{"compound": "hexagonal La2O3", "space_group": "P-3m1", "system": "Ge on La's site next to Y on La's site, charge 0, spin 1/2, about Cs symmetry, nucleus: La with 7 O at 2.38 to 2.72 Å, 3.91 Å from the atom with the most spin, mean of 2 alike", "method": "PBEsol on HSE06 geometries", "remark": "this charge is never the stable one; the isotropic part lacks core polarization", "¹³⁹La Fermi contact hyperfine coupling [MHz]": 10.7, "b(¹³⁹La) (A∥ = a_iso + 2b) [MHz]": 1.37}